compound	space group	functional	result
EuBr2·6H2O	P321, trigonal	r2SCAN+rVV10 shifted to the HSE06 gap	refractive index at long wavelengths 1.58; electronic permittivity 2.50; refractive index at 589 nm 1.60; birefringence at long wavelengths 0.049; birefringence at 589 nm 0.050; onset of direct absorption at 1 per μm 4.32 eV
SrZnGaGe2	I-4m2	r2SCAN	permittivity at 633 nm (ε1) 6.6; permittivity at 633 nm (ε2) 30